formula; system; functional; remark; result
an adlayer of AlF on Rh(111); 1.01 nm² cell; RPBE//rev-vdW-DF2; "not checked against measurements; lies above a mixture of thinner and denser layers in rev-vdW-DF2"; "average binding energy per adsorbate at 4.0 per nm², with negative meaning bound -2.97 eV; average binding energy per adsorbate at 6.0 per nm², with negative meaning bound -2.94 eV; average binding energy per adsorbate at 9.9 per nm², with negative meaning bound -2.93 eV"
adlayer of tmeda on Al/Ni-terminated NiAl(110); 0.94 nm² cell, tmeda: tetramethylethylenediamine; RPBE//rev-vdW-DF2; not checked against measurements; "average binding energy per adsorbate at 1.1 per nm², with negative meaning bound 0.15 eV; average binding energy per adsorbate at 2.1 per nm², with negative meaning bound 0.31 eV"
NO on Ir(111); 1.03 nm² cell; r2SCAN+rVV10//rev-vdW-DF2; -; average binding energy per adsorbate at 15.5 per nm², with negative meaning bound -1.68 eV
adlayer of dmbd on Al-terminated RuAl(100); 1.61 nm² cell, dmbd: 2,3-dimethylbutadiene; rev-vdW-DF2; not checked against measurements; "average binding energy per adsorbate at 0.6 per nm², with negative meaning bound -2.01 eV; average binding energy per adsorbate at 1.2 per nm², with negative meaning bound -2.05 eV; average binding energy per adsorbate at 1.9 per nm², with negative meaning bound -1.97 eV; average binding energy per adsorbate at 2.5 per nm², with negative meaning bound -1.85 eV"
CoSi₂(110) slab with Co/Si termination and a CH₃ adsorbate layer; 1.21 nm² cell; rev-vdW-DF2; "not checked against measurements; a forced packing, past saturation"; average binding energy per adsorbate at 13.2 per nm², with negative meaning bound -1.35 eV
an adlayer of tmeda on Al/Co-terminated CoAl(110); 1.6 nm² cell, tmeda: tetramethylethylenediamine; RPBE//rev-vdW-DF2; "not checked against measurements; at best metastable in rev-vdW-DF2"; average binding energy per adsorbate at 2.5 per nm², with negative meaning bound 0.73 eV
AlF on W(110); 1.14 nm² cell; optB88-vdW//rev-vdW-DF2; "not checked against measurements; lies above a mixture of thinner and denser layers in rev-vdW-DF2"; "average binding energy per adsorbate at 3.5 per nm², with negative meaning bound -2.90 eV; average binding energy per adsorbate at 5.3 per nm², with negative meaning bound -2.87 eV"
AlCl on Pt(111); 1.29 nm² cell; optB88-vdW//rev-vdW-DF2; "not checked against measurements; the surface itself rearranges; lies above a mixture of thinner and denser layers in rev-vdW-DF2"; average binding energy per adsorbate at 11.7 per nm², with negative meaning bound -2.88 eV
layer of adsorbed NO on Mo/Si-terminated tetragonal MoSi₂(110); 1.25 nm² cell; r2SCAN+rVV10//rev-vdW-DF2; "not checked against measurements; at best metastable in rev-vdW-DF2; lies above a mixture of thinner and denser layers in rev-vdW-DF2"; average binding energy per adsorbate at 11.2 per nm², with negative meaning bound -1.73 eV
CO on Mo(321); 1.11 nm² cell; optB88-vdW//rev-vdW-DF2; -; average binding energy per adsorbate at 16.2 per nm², with negative meaning bound -1.49 eV
layer of adsorbed NO on Si-terminated TiSi(210) (lattice parameters b < c < a); 0.97 nm² cell; r2SCAN+rVV10//rev-vdW-DF2; "not checked against measurements; the surface itself rearranges; at best metastable in rev-vdW-DF2; lies above a mixture of thinner and denser layers in rev-vdW-DF2"; average binding energy per adsorbate at 10.3 per nm², with negative meaning bound -2.20 eV
CO on Ru(101̄5); 1.35 nm² cell; rev-vdW-DF2; "the surface itself rearranges; a forced packing, past saturation"; average binding energy per adsorbate at 18.5 per nm², with negative meaning bound -1.13 eV
an adlayer of C6H6 on N/Ti-terminated TiN(100); 1.34 nm² cell; RPBE//rev-vdW-DF2; not checked against measurements; "average binding energy per adsorbate at 0.7 per nm², with negative meaning bound 0.36 eV; average binding energy per adsorbate at 1.5 per nm², with negative meaning bound 0.40 eV; average binding energy per adsorbate at 2.2 per nm², with negative meaning bound 0.46 eV; average binding energy per adsorbate at 3.0 per nm², with negative meaning bound 0.39 eV; average binding energy per adsorbate at 4.5 per nm², with negative meaning bound 0.42 eV"
overlayer of C₆H₆ on the Mo/N-terminated (001) surface of β-Mo₂N; 1.08 nm² cell; RPBE//rev-vdW-DF2; "not checked against measurements; at best metastable in rev-vdW-DF2; a forced packing, past saturation"; average binding energy per adsorbate at 3.7 per nm², with negative meaning bound 1.13 eV
AlF overlayer on the Al-terminated (110) face of γ-TiAl; 1.37 nm² cell; RPBE//rev-vdW-DF2; "not checked against measurements; at best metastable in rev-vdW-DF2"; average binding energy per adsorbate at 11.7 per nm², with negative meaning bound -1.53 eV
CO* adlayer on Ni–Si-terminated NiSi(010) (cell axes b < a < c); 1.16 nm² cell; RPBE//rev-vdW-DF2; not checked against measurements; "average binding energy per adsorbate at 0.9 per nm², with negative meaning bound -0.86 eV; average binding energy per adsorbate at 3.5 per nm², with negative meaning bound -0.79 eV; average binding energy per adsorbate at 5.2 per nm², with negative meaning bound -0.77 eV; average binding energy per adsorbate at 6.9 per nm², with negative meaning bound -0.72 eV; average binding energy per adsorbate at 8.7 per nm², with negative meaning bound -0.71 eV; average binding energy per adsorbate at 10.4 per nm², with negative meaning bound -0.53 eV"
layer of adsorbed CH₃ on Si/Ti-terminated C54-phase TiSi₂(131) (lattice parameters a < b < c); 1.11 nm² cell; r2SCAN+rVV10//rev-vdW-DF2; "not checked against measurements; the surface itself rearranges; at best metastable in rev-vdW-DF2; a forced packing, past saturation"; average binding energy per adsorbate at 12.7 per nm², with negative meaning bound -1.33 eV
overlayer of NH₃ on Si-terminated NbSi₂(101̄2); 1.53 nm² cell; rev-vdW-DF2; "not checked against measurements; the surface itself rearranges"; "average binding energy per adsorbate at 2.6 per nm², with negative meaning bound -0.72 eV; average binding energy per adsorbate at 3.9 per nm², with negative meaning bound -0.60 eV"
RhAl(110) slab with Al/Rh termination and an AlF adsorbate layer; 1.01 nm² cell; r2SCAN+rVV10//rev-vdW-DF2; "not checked against measurements; the surface itself rearranges; at best metastable in rev-vdW-DF2; lies above a mixture of thinner and denser layers in rev-vdW-DF2"; average binding energy per adsorbate at 12.9 per nm², with negative meaning bound -2.83 eV
CH₃ on Cu(111); 0.9 nm² cell; RPBE//rev-vdW-DF2; -; "average binding energy per adsorbate at 1.1 per nm², with negative meaning bound -1.06 eV; average binding energy per adsorbate at 3.3 per nm², with negative meaning bound -1.05 eV; average binding energy per adsorbate at 4.4 per nm², with negative meaning bound -1.04 eV; average binding energy per adsorbate at 5.5 per nm², with negative meaning bound -1.02 eV; average binding energy per adsorbate at 6.7 per nm², with negative meaning bound -0.99 eV; average binding energy per adsorbate at 7.8 per nm², with negative meaning bound -0.98 eV"
an adlayer of PF3 on Ni(111); 0.85 nm² cell; optB88-vdW//rev-vdW-DF2; "not checked against measurements; at best metastable in rev-vdW-DF2; a forced packing, past saturation"; average binding energy per adsorbate at 7.1 per nm², with negative meaning bound -0.25 eV
CO overlayer on ScSi(010) (mixed Sc/Si termination, c < a < b); 1.16 nm² cell; optB88-vdW//rev-vdW-DF2; "not checked against measurements; the surface itself rearranges; at best metastable in rev-vdW-DF2; the program warned about an electronic state; may be far too high, as forms that rebuild the surface were set aside"; average binding energy per adsorbate at 14.6 per nm², with negative meaning bound -0.89 eV
NO adlayer on the N-terminated ε-TaN(101̄1) surface; 1.12 nm² cell; rev-vdW-DF2; not checked against measurements; "average binding energy per adsorbate at 0.9 per nm², with negative meaning bound -4.41 eV; average binding energy per adsorbate at 1.8 per nm², with negative meaning bound -4.42 eV; average binding energy per adsorbate at 2.7 per nm², with negative meaning bound -4.32 eV; average binding energy per adsorbate at 3.6 per nm², with negative meaning bound -4.20 eV; average binding energy per adsorbate at 4.5 per nm², with negative meaning bound -3.75 eV"
overlayer of CH₃ on Si-terminated Mo₅Si₃(110); 1.01 nm² cell; RPBE//rev-vdW-DF2; "not checked against measurements; the surface itself rearranges; a forced packing, past saturation"; average binding energy per adsorbate at 14.9 per nm², with negative meaning bound -0.23 eV